At the PBEsol level, MoCuAl in I4mm shows a lowest optical phonon frequency at Γ (imaginary shown as negative) of 143.2 cm^-1.

According to LDA, Ca2 S1 Se2 Sr1 in No. 71 has a lowest optical phonon frequency at Γ (imaginary shown as negative) of 108.6 cm^-1.

At the HSE06 level, Ca4N2ClI in P-6m2 (at 4 GPa) (remark: without LO-TO splitting) shows an ω_max(Γ) of 524 cm^-1.

At the EAM (force field) level, Mo3 Pt1 in No. 10 (remark: doubtful: it relaxed to a cell whose proportions differ from the given one's by over 8%) shows a lowest optical phonon frequency at Γ (imaginary shown as negative) of 89.41 cm^-1.

At the HISS level, AlBNP in Pmm2 (+1.2% uniaxial strain along [001]) shows a density of states within about 0.2 eV of the Fermi energy of 0.140 states/eV per atom.

At the PBEsol+D3(BJ) level, Ga2 S1 Se2 Te1 Zn1 in No. 1 shows a formation energy per atom of -0.55 eV atom⁻¹.

At the AFQMC level, TlPF4 in C2 shows a cohesive energy per atom of 3.750 eV atom⁻¹.

At the HISS level, Al1 As3 Ga4 N2 in No. 160 shows an average volume per atom of 17.6 Å³/atom.